Computed values

Task: estimate the PBEsol result for a neutral vacant As site (Va_As) in Sc3As2Te in I4/mmm (vs. pure elements, 30 atoms/cell).
Answer: formation energy 3.37 eV